With r2SCAN+rVV10, we obtain for AuY$_{4}$TeSe$_{2}$ [P2/m] a states at the Fermi level per eV per atom of its element (Y 4d) of 0.78, a states at the Fermi level per eV per atom of its element (Au 5d) of 0.059, a states at the Fermi level per eV per atom of its element (Te 5s) of 0.005, a states at the Fermi level per eV per atom of its element (Te 5p) of 0.087 and a states at the Fermi level per eV per atom of its element (Se 4p) of 0.086. Calculations on Sn$_{3}$MgBa$_{4}$O$_{12}$ [Im$\bar{3}$m] with DFT-r2SCAN yield a states at the Fermi level per eV per atom of its element (Ba 5d) of 0.044, a states at the Fermi level per eV per atom of its element (Sn 5s) of 0.001, a states at the Fermi level per eV per atom of its element (Sn 5p) of 0.013 and a states at the Fermi level per eV per atom of its element (O 2p) of 0.82. Calculations on PtSrBa [P3m1] with r2SCAN+rVV10 yield a states at the Fermi level per eV per atom of its element (Ba 5d) of 0.41, a states at the Fermi level per eV per atom of its element (Sr 4d) of 0.31 and a states at the Fermi level per eV per atom of its element (Pt 5d) of 0.041. With DFT-r2SCAN, we obtain for Ir$_{3}$La$_{3}$Si$_{7}$ [Amm2] a states at the Fermi level per eV per atom of its element (La 5d) of 0.46, a states at the Fermi level per eV per atom of its element (La 4f) of 0.090, a states at the Fermi level per eV per atom of its element (Ir 5d) of 0.36 and a states at the Fermi level per eV per atom of its element (Si 3p) of 0.25. With DFT-r2SCAN, we obtain for ScSnH [P-6m2] a states at the Fermi level per eV per atom of its element (Sc 3d) of 0.33, a states at the Fermi level per eV per atom of its element (Sn 5s) of 0.019, a states at the Fermi level per eV per atom of its element (Sn 5p) of 0.27 and a states at the Fermi level per eV per atom of its element (H 1s) of 0.006. Calculations on Al$_{14}$Mg$_{13}$ [Im$\bar{3}$m] with DFT-r2SCAN yield a states at the Fermi level per eV per atom of its element (Al 3p) of 0.35. With r2SCAN+U+rVV10, we obtain for WTl$_{2}$CsBr$_{8}$ [P2/m] a states at the Fermi level per eV per atom of its element (Tl 6s) of 0.18, a states at the Fermi level per eV per atom of its element (Tl 6p) of 0.006, a states at the Fermi level per eV per atom of its element (W 5d) of 0.041 and a states at the Fermi level per eV per atom of its element (Br 4p) of 0.10. Calculations on Be$_{5}$Rh$_{6}$Ta [Immm] with DFT-r2SCAN yield a states at the Fermi level per eV per atom of its element (Ta 5d) of 0.21 and a states at the Fermi level per eV per atom of its element (Rh 4d) of 0.28.